Simulation summary

HISS predicts that vanadium at the hafnium position in monoclinic HfO2 (P21/c, monoclinic) (total spin moment of 0 μB in the +1 charge state and 1 μB in the 0 charge state) (remark: the host also self-traps holes; such values missed their lab check) has a vertical emission energy if radiative (hole capture at charge 0) of 0.49 eV and a vertical photoionization energy (hole release from charge +1) of 2.96 eV.